* aqueous-phase rupture of the Si–Ge linkage in SiH<sub>2</sub>(OH)-GeH<sub>3</sub>, a cluster mimicking SiGe, by HF<sub>2</sub>⁻ in the presence of NH<sub>4</sub>⁺, microsolvated by 3 additional H2O, c(preassociated etchant) = 1 mol/L, associative path: ωB97M-V/C-PCM//B3LYP-D4 (remark: this method missed its lab check) Gibbs energy of the product complex relative to the separated reactants (25 °C) -88.4 kJ/mol
* Pd at the Σ19(331)[1-10] STGB in fcc Cu, one solute per 1.11 nm² of boundary area: DFT (PBEsol) (remark: the same calculation in r2SCAN missed its lab check) segregation energy from a substitutional site in bulk Cu (negative if bound) (most stable site) -0.19 eV